DFT results

compound & symmetry & case & functional & remark & result \\
\hline
HCl/AlN(10$\bar{1}$0) (3.2 molecules nm⁻² adsorbed on the clean surface) & - & removal of one surface atom as AlCl3(g), 0.93 nm² surface cell & r²SCAN+rVV10 & not checked against measurements; an upper bound & removal energy (at the easiest site found, with any ligands taken from the surface) 7.64 eV \\
AlF$_{3}$ adsorbed on the Al/Co-terminated CoAl(110) surface & - & - & detailed balance with unit sticking on r²SCAN+rVV10//rev-vdW-DF2 & the same calculation in rev-vdW-DF2 missed its lab check on binding energies; the slab's lower magnetic state isn't used & log10 of the desorption rate constant in s⁻¹ (200 °C) -4.4; log10 of the desorption rate constant in s⁻¹ (300 °C) -0.7; log10 of the desorption rate constant in s⁻¹ (400 °C) 1.8 \\
splitting of the silicon model compound SiH(SiH$_{3}$)(OH)-SiH$_{3}$ at the Si-Si bond by HF in water & - & extra explicit waters: 3, etchant: 1 M, mechanism: associative & ωB97M-V/C-PCM//B3LYP-D4 & this method missed its lab check; the change with temperature is unreliable & log10 of the Eyring rate per bond in s⁻¹ (80 °C, 1 mol/L of etchant) -2.7 \\
V_O + S near the interface of a-HfO$_{2}$ on a-InGaZnO$_{4}$ & - & a-InGaZnO$_{4}$ side of interface 1, d = 0.8 Å & HSE06 hybrid DFT & one site in one model; one charge is only metastable; the glass itself may hold the carrier; includes a wider rearrangement of the stack; this method missed its lab check & transition level above valence band of amorphous InGaZnO4 (+2/+1) 3.41 eV \\
p(2×2)-O/Ir(111) (0.25 ML, fcc hollow) & - & C atom (bonded to H and 2 C, and to Ir of the surface; C-C 1.42 to 1.51 Å, C-surface Ir 2.17 Å; one of 3 alike) of intact adsorbed benzene, coverage = 0.98/nm2 & r²SCAN ΔSCF on r²SCAN+rVV10 geometries & not checked against measurements; a bond of the surface opens & core-level C 1s binding-energy shift (relative to C bonded to H and 2 C in gaseous C6H6, after adding the adsorbate-free surface's work function) -0.76 eV; initial-state part of the C 1s shift (relative to C bonded to H and 2 C in gaseous C6H6, after adding the adsorbate-free surface's work function) 2.07 eV; final-state (screening) part of the C 1s shift (relative to C bonded to H and 2 C in gaseous C6H6, after adding the adsorbate-free surface's work function) -2.83 eV \\
amorphous HfO$_{2}$ surface with an OH density of 6.7 nm⁻² & - & reaction O-H* + Hf(NMe2)4 → O-Hf(NMe2)3* + HNMe2 (Hf(NMe2)4 = tetrakis(dimethylamido)hafnium) at a full inhibitor layer of 3-hexyne (bound by hexyne + H* → C6H11*; 2.5 per nm²), less one molecule per cell,, 1.19 nm² supercell, gas pressure 10 Pa & transition-state theory on ωB97M-V//r²SCAN+rVV10 & not checked against measurements; one patch of a glass that a learned potential made; with estimated vibrations & Arrhenius activation energy of the reaction from the adsorbed state (250 °C) 0.19 eV; log10 of the rate constant of the reaction from the adsorbed state in s⁻¹ (250 °C) 6.2; log10 of the reverse rate constant in s⁻¹ (250 °C) 3.7; log10 of the reaction probability per collision (250 °C) -2.5 \\
cubic Rb$_{2}$SbBr$_{6}$ & Fm$\bar{3}$m & r2SCAN-relaxed structure & r²SCAN+SOC + Boltzmann transport with a constant mean free path & not checked against measurements; without dispersion, so weakly bound layers or chains may lie too far apart & transverse orbital magnetoresistance Δρ/ρ (averaged over three axes, with field times mean free path at 100 T nm) 0.23 %; transverse orbital magnetoresistance Δρ/ρ (averaged over three axes, with field times mean free path at 1000 T nm) 15 %; longitudinal orbital magnetoresistance Δρ/ρ (averaged over three axes, with field times mean free path at 100 T nm) 0.40 %; longitudinal orbital magnetoresistance Δρ/ρ (averaged over three axes, with field times mean free path at 1000 T nm) 18 % \\
electron-impact cracking of SbI$_{2}$ gas to SbI⁺ + I + 2e⁻ & - & - & PBE0-D3(BJ)//ωB97X-D3(BJ) & not checked against measurements & thermochemical threshold energy at 0 K 10.14 eV \\
gaseous CrO2Me2⁻ & - & doublet, anion of: dimethyldioxochromium & ωB97X-D3(BJ) & - & Hirshfeld charge on the Cr atom 0.53 e; Hirshfeld charge on each O atom -0.49 e; Hirshfeld charge on each methyl ligand -0.28 e; Hirshfeld spin population on the Cr atom 1.05; Hirshfeld spin population on each O atom -0.04; Hirshfeld spin population on each methyl ligand 0.01 \\
formation of adsorbed Cp and SiI$_{3}$ from adsorbed cyclo[CH(SiI$_{3}$)CHCHCHCH] on silicon-terminated C49-TiSi$_{2}$(021) (axis convention a < c < b) & - & - & harmonic transition-state theory on RPBE//rev-vdW-DF2 & the reactant is unbound in this method, so this means little & log10 of the forward rate constant in s⁻¹ (200 °C) 3.1; log10 of the forward rate constant in s⁻¹ (300 °C) 5.1; log10 of the forward rate constant in s⁻¹ (400 °C) 6.4 \\
glassy InGaZnO$_{4}$ & - & O atom (bonded to 2 In, 1 Ga and 1 Zn at 1.81 to 2.30 Å), quenched sample no. 8, free of defects & r2SCAN meta-GGA & such values missed their lab check; a learned potential made the glass; the sign means little, as η is near 1 & quadrupole coupling C_Q of ¹⁷O -3.13 MHz; field-gradient asymmetry η 0.92 \\
bixbyite Y$_{2}$O$_{3}$ & - & vacancy on the yttrium sublattice (VY), charge +2, spin 3/2, on the Y site with 6 O at a mean 2.28 Å, about C2 symmetry, nucleus: O with 4 Y at 2.28 to 2.31 Å, 6.05 Å from the atom with the most spin, mean of 2 alike & HSE06 hybrid DFT & the state is in doubt; the ground state is unsure & isotropic ¹⁷O hyperfine coupling a -1.00 MHz; axial ¹⁷O hyperfine coupling b (A∥ = a + 2b) -1.02 MHz; quadrupole coupling eQVzz/h of ¹⁷O 0.94 MHz; field-gradient asymmetry η 0.75; net spin on the atom (in its Voronoi cell) 0.016 electrons; net p spin on the atom (in its PAW sphere) 0.014 electrons \\
diamond cubic Si & Fd-3m & Sb on Si's site, charge +1, no free-carrier scattering, 1e20 defects/cm³ & HSE06 (partly with r²SCAN force constants) + T-matrix and Boltzmann transport & the same calculation in r2SCAN missed its lab check on dopants that give free carriers & mean phonon-defect scattering rate from the mass change alone (1 THz) 0.34 ns⁻¹; mean phonon-defect scattering rate from the mass change alone (1.5 THz) 2.4 ns⁻¹; mean phonon-defect scattering rate from the mass change alone (2 THz) 13 ns⁻¹; mean phonon-defect scattering rate from the mass change alone (3 THz) 320 ns⁻¹; mean phonon-defect scattering rate from the mass change alone (4 THz) 88 ns⁻¹; mean phonon-defect scattering rate from the mass change alone (6 THz) 61 ns⁻¹ \\
Zn/Ti co-substituted wurtzite GaN with cation-site fractions of 8.33% Zn and 8.33% Ti & - & single-domain (0001) epitaxial film, 0% biaxial strain, alloy modeled by one Ga$_{40}$Zn$_{4}$Ti$_{4}$N$_{48}$ SQS & DFT-LDA & not checked against measurements & elastic constant C11 340 GPa; elastic constant C12 142 GPa; elastic constant C13 110 GPa; elastic constant C33 361 GPa; elastic constant C44 86 GPa \\
4H-SiC & P63mc & Mg on Si's site next to interstitial H, 4H polytype, charge +1, spin 1, on the quasi-cubic site of Si, about Cs symmetry, nucleus: Si with 4 C at 1.87 to 1.89 Å, 1.87 Å from the atom with the most spin, mean of 2 alike & HSE06 hybrid DFT & the isotropic part lacks core polarization & isotropic ²⁹Si hyperfine coupling a 11.4 MHz; axial ²⁹Si hyperfine coupling b (A∥ = a + 2b) -0.80 MHz \\
W (110), bare & - & reaction HfCp(NMe2)3 → Hf(C5H5)(NMe2)2* + NMe2* (HfCp(NMe2)3 = (cyclopentadienyl)tris(dimethylamido)hafnium) at a full inhibitor layer of benzenethiol (bound by PhSH → C6H5* + S* + ½ H2; 2.0 per nm²), 1.48 nm² supercell, gas pressure 10 Pa & transition-state theory on optB88-vdW//r²SCAN+rVV10 & not checked against measurements; the inhibitors move aside, over an unknown barrier; with estimated vibrations & log10 of the rate constant of the reaction from the adsorbed state in s⁻¹ (250 °C) -15.3 \\
tetragonal WSi$_{2}$ & I4/mmm & unsupported nanowire of diameter 0.77 nm with its axis along [001], made, 27 atoms/cell, cell formula W$_{9}$Si$_{18}$, 300 K, I ∥ wire axis & PBEsol + non-self-consistent spin-orbit coupling on rescaled r²SCAN geometries & not checked against measurements; the k-mesh may miscount a channel; run without spin, though it may be magnetic & ballistic conductance (Fermi level shifted by -0.2 eV) 4.93 G₀; ballistic conductance (Fermi level shifted by -0.1 eV) 7.13 G₀; ballistic conductance (Fermi level shifted by +0.1 eV) 4.79 G₀; ballistic conductance (Fermi level shifted by +0.2 eV) 4.18 G₀ \\
amorphous Al$_{2}$O$_{3}$ surface with an OH density of 7.2 nm⁻² & - & MoCl5 adsorbed on a full inhibitor layer of methanethiol (bound by MeSH + OH* → CH3S* + H2O; 4.5 per nm²), less one molecule per cell,, 1.11 nm² supercell, gas pressure 10 Pa & transition-state theory on HSE06-D3(BJ)//r²SCAN+rVV10 & not checked against measurements; one patch of a glass that a learned potential made; the slab has a lower form; with estimated vibrations & log10 of the equilibrium fractional coverage by the intact molecule, ignoring reactions (400 °C) -1.5 \\
the sublimation Ga2(hmds)2(C7H17N2)2H2(s) → Ga2(hmds)2(C7H17N2)2H2(g) (C7H17N2 has SMILES CN(C)CC(C)(C)C[NH-]) & - & molecular crystal, space group P21/c, 2 formula units per primitive cell & r²SCAN+rVV10//rev-vdW-DF2 & the same calculation in rev-vdW-DF2 missed its lab check on differences between like compounds & static sublimation energy (no vibrations) 184.3 kJ/mol; sublimation enthalpy at 298 K (estimated as the static energy minus 2RT) 179.3 kJ/mol \\
fluorinated w-ZnO(10$\bar{1}$0) (11.9 F/nm²) & - & reaction Zn* + 2 F* + DME(g) → Zn vacancy + ZnF2(DME)(g) (DME = 1,2-dimethoxyethane) at a top Zn atom (originally bonded to 4 F and 1 O), 1.34 nm² surface cell & rev-vdW-DF2//r²SCAN+rVV10 & not checked against measurements; the surface is metastable, as it has a lower form & overall reaction energy per atom removed 1.27 eV \\
non-crystalline In–Ga–Zn oxide with [In]:[Ga]:[Zn] = 2:1:1 & - & O atom (bonded to 2 In and 2 Zn at 2.00 to 2.19 Å), quenched sample no. 4, free of defects & HSE06 on r²SCAN geometries & such values missed their lab check; a learned potential made the glass & quadrupole coupling C_Q of ¹⁷O 3.15 MHz \\
yttrium replacing hafnium paired with a vacancy of oxygen at the 180-degree domain wall on (010) in polar orthorhombic (Pca21) HfO$_{2}$ & - & Pbca-like wall with tetragonal mode reversed and polar layers in registry, q = +1, defect pair at (0, 0, 0) and (0.25, -0.25, -0.25) in the nonpolar parent cell, 3-fold coordinated O site, one pair per 53 Å² of wall & r²SCAN+rVV10 & not checked against measurements; the defect partly reverses its neighbours; the defect changes its form as the wall passes; a layer can be half reversed, so the wall's places are only nominal; uncorrected for its images' field, which can attract the wall & binding energy to the wall (positive if they attract) -0.056 eV \\
TiN(100) (clean surface) & - & MoO2Cl2 adsorbed on a full inhibitor layer of butanal (bound by butanal → C4H7O* + ½ H2; 5.6 per nm²), 1.78 nm² supercell & optB88-vdW//r²SCAN+rVV10 & not checked against measurements; it binds more strongly between the inhibitors; its electronic state is in doubt & molecular adsorption energy (negative if bound) -0.76 eV \\
a-InZnO (In:Zn = 1:1) & - & O atom (bonded to 1 In and 2 Zn; 3.86 Å from the defect) at interstitial H (charge -1; as H on metal; nearest metals Zn at 1.7 Å, Zn at 1.8 Å, In at 2.2 Å, Zn at 3.3 Å and Zn at 3.3 Å) & r2SCAN meta-GGA & such values missed their lab check; a learned potential made the glass; usually not the lowest form at this charge; includes a lasting rearrangement of the glass & quadrupole coupling C_Q of ¹⁷O 4.00 MHz; field-gradient asymmetry η 0.87 \\
Ne + V system (two neutral atoms in free space) & - & lowest state found, E(AB) − E(A) − E(B) & scalar-relativistic PBE0 & not checked against measurements & interaction energy (0.9 Å apart) 69.20 eV; interaction energy (1 Å apart) 46.36 eV; interaction energy (1.1 Å apart) 30.30 eV; interaction energy (1.2 Å apart) 19.39 eV; interaction energy (1.3 Å apart) 12.33 eV; interaction energy (1.4 Å apart) 7.896 eV \\
nickel at the coincidence-lattice interface of molybdenum (110) with the titanium-terminated (111) face of TiN & - & area per solute 0.98 nm², supercell with 14:13 surface cells, rotation angle 0.8°, in-plane strains in TiN of 0.2% and -2.7% & r2SCAN meta-GGA & not checked against measurements; an idealized interface, with no sites tried inside the TiN & free-surface segregation energy from a substitutional site in bulk Mo (negative if bound) (solute on the TiN fracture surface) -0.65 eV \\
dissociation of an isolated MnBr(CO)₅ molecule into Mn(CO)₅ and Br⁻ upon capture of a free electron & - & - & ωB97M-V//ωB97X-D3(BJ) & not checked against measurements & thermochemical threshold energy at 0 K -0.36 eV \\
gas-phase dissociative ionization e⁻ + SiMe3(NH2) → SiMe2(NH2) + CH3⁺ + 2 e⁻ & - & - & PBE0-D3(BJ)//ωB97X-D3(BJ) & not checked against measurements & thermochemical threshold energy at 0 K 13.72 eV \\
fluorinated silicate glass (SiOF) containing 7 at.% F (Si$_{36}$F$_{8}$O$_{68}$ cell) & - & one Ar atom, at the migration bottleneck of one glass model, inside a ring with 8 Si and 8 O members, centred 2.44 Å from the nearest atom before gas insertion, tightest contact 2.76 Å from guest Ar to host O & r²SCAN on r²SCAN+rVV10 geometries & not checked against measurements; the glass is a bond-switching model & barrier to permeation (highest point of the easiest path through the glass, relative to the free gas) 0.67 eV; barrier to diffusion (highest point of the easiest path through the glass, relative to the lowest site) 0.76 eV \\
gaseous ScOCl⁻ & - & doublet, anion of: chlorooxoscandium & ωB97X-D3(BJ) & - & Hirshfeld charge on the Sc atom 0.07 e; Hirshfeld charge on the O atom -0.63 e; Hirshfeld charge on the Cl atom -0.43 e; Hirshfeld spin population on the Sc atom 0.98; Hirshfeld spin population on the O atom 0.00; Hirshfeld spin population on the Cl atom 0.02 \\
Si(001) 2×1 surface, H-terminated away from the reaction site, with one Ge atom in the nearest top-layer site of the same kind not bonded to the reaction site & - & reaction Si2H6(g) → SiH3* + SiH3* (dissociative adsorption) at the two atoms of one dimer (bare Si and bare Si), 2.36 nm² surface cell & HSE06-D3(BJ)//r²SCAN+rVV10 & not checked against measurements & adsorption energy before reaction (negative if bound) -0.59 eV; reaction energy (from the separated reactants to the product) -2.88 eV \\
atomic F adsorbed on Si-terminated MnP-type RhSi(011) (axes b < a < c) & - & - & rev-vdW-DF2 & this method missed its lab check on binding energies & harmonic free energy of adsorption at 10 Pa (200 °C) -4.47 eV; harmonic free energy of adsorption at 10 Pa (300 °C) -4.26 eV; harmonic free energy of adsorption at 10 Pa (400 °C) -4.05 eV \\